Formula & Symmetry & Case & Functional & Result \\
\hline
Ga$_{16}$PN$_{15}$ & P3m1, trigonal & - & r2SCANh & net spin moment 0.00 μB per atom \\
(110)-oriented LaMg$_{2}$Si$_{2}$ surface & P4/mmm, tetragonal & - & r²SCAN & specific surface energy 1.08 J/m² \\
periclase (magnesium oxide) & - & - & r²SCAN & net spin moment 0.00 μB per atom \\
(110)-oriented D022 TaNi$_{3}$ surface & - & nonmagnetic calculation & r2SCAN+rVV10 & vacuum work function 4.66 eV \\
(201)-oriented Sc$_{2}$Au surface & Pnma, orthorhombic & - & LDA & specific surface energy 1.60 J/m² \\
(110)-oriented Y$_{2}$SbSe surface & P4/mmm, tetragonal & - & r2SCAN+rVV10 & vacuum work function 3.17 eV \\
(013)-oriented Y$_{2}$Ir$_{2}$Al surface & Immm, orthorhombic & - & r²SCAN & vacuum work function 3.54 eV \\
antiperovskite Ba3SnO & Pm-3m & (211) surface & r2SCAN+rVV10 & vacuum work function 2.16 eV \\